Simulation summary

With optB88-vdW//rev-vdW-DF2, we obtain for the step MoO$_{2}$Cl$_{2}$* + Si* → MoO$_{2}$Cl* + SiCl* on Mo(110) with a preadsorbed Si coverage of 16.9 nm⁻² (lateral cell area: 1.12 nm²) (remark: the same calculation in rev-vdW-DF2 missed its lab check on clean surfaces' barriers; the surface itself rearranges) a reverse reaction barrier with respect to separately adsorbed products of 1.70 eV.